First-principles data

compound & symmetry & system & method & result \\
\hline
orthorhombic NbTaB₄ & Immm & - & PET-OMat-S (machine-learned potential) & energy relative to the P6/mmm order 0.821 meV/atom \\
Ti3Co2Cu2 & I4/mmm & at 6 GPa & MACE-MPA-0 (machine-learned potential) & volume 13.2 Å³ per atom \\
BaLiBi & P63/mmc & - & MACE-MPA-0 (machine-learned potential) & formation energy -0.84 eV per atom \\
hexagonal WLiRbO₄ & P6₃ & - & WC & computed smallest direct gap 4.874 eV \\